Computed values

We ran DFT-HSE06 on F incorporated on the O sublattice adjacent to F incorporated on the O sublattice (FO–FO) in quartz (silicon dioxide) (space group P3$_{2}$21, #154) (charge -1, spin 1/2, about C1 symmetry, nucleus: O with 2 Si at 1.59 to 1.68 Å, 3.71 Å from the atom with the most spin) (remark: this charge is never the stable one) and found that its isotropic hyperfine interaction with the oxygen-17 nucleus is -48.7 MHz, its electron–nuclear dipolar coupling constant T for ¹⁷O (A∥ = A$_{iso}$ + 2T) is -8.15 MHz, its eQV_zz/h at the ¹⁷O nucleus is -4.77 MHz, its asymmetry of the EFG tensor is 0.37, its net unpaired spin inside the atomic Voronoi polyhedron is 0.056 electrons and its N$_{s}$↑ − N$_{s}$↓ in the atom's PAW sphere is 0.005 electrons.

When an Al vacancy adjacent to C incorporated on the Al sublattice (VAl–CAl) in sapphire (aluminum oxide) (charge 0, spin 1, about C1 symmetry, nucleus: O with 4 Al at 1.85 to 2.07 Å, 2.45 Å from the atom with the most spin) is calculated with DD-PBE0 on HSE06 geometries (remark: the ground state is unsure), the isotropic hyperfine interaction with the oxygen-17 nucleus is -10.5 MHz, the electron–nuclear dipolar coupling constant T for ¹⁷O (A∥ = A$_{iso}$ + 2T) is -9.79 MHz and the net unpaired spin inside the atomic Voronoi polyhedron is 0.109 electrons.

We ran r2SCAN on HSE06 geometries on a H interstitial defect adjacent to C incorporated on the O sublattice ($\mathrm{H_{i}}$–$\mathrm{C_{O}}$) in baddeleyite-type hafnia (charge 0, spin 1/2, on the O site with 3 Hf at a mean 2.08 Å, about C1 symmetry, nucleus: O with 4 Hf at 2.12 to 2.25 Å, 2.62 Å from the atom with the most spin) (remark: this charge is never the stable one; in a test radical the isotropic part was over 25% off the all-electron value) and found that its isotropic hyperfine interaction with the oxygen-17 nucleus is -8.43 MHz and its electron–nuclear dipolar coupling constant T for ¹⁷O (A∥ = A$_{iso}$ + 2T) is -4.02 MHz.